Computed values

At the PBEsol on HSE06 geometries level, Cu on Zn's site next to S on O's site in wurtzite ZnO (space group P63mc) (charge 0, spin 1/2, about Cs symmetry, nucleus: S with 1 Cu at 2.22 Å and 3 Zn at 2.25 to 2.26 Å, part of the defect, 2.22 Å from the atom with the most spin) (remark: the isotropic part lacks core polarization) shows an isotropic ³³S hyperfine coupling a of 36.0 MHz and an axial ³³S hyperfine coupling b (A∥ = a + 2b) of 18.1 MHz.
At the DFT-HSE06 level, the S–S complex (S_O–S_O) in baddeleyite-type hafnium oxide (charge -1, spin 1/2, on the O site with 3 Hf at a mean 2.08 Å and the O site with 3 Hf at a mean 2.08 Å, about C1 symmetry, nucleus: S with 4 Hf at 2.40 to 3.09 Å and 1 O at 2.72 Å, part of the defect, 2.41 Å from the atom with the most spin) (remark: the isotropic part lacks core polarization) shows an isotropic ³³S hyperfine coupling a of 2.20 MHz and an axial ³³S hyperfine coupling b (A∥ = a + 2b) of -0.28 MHz.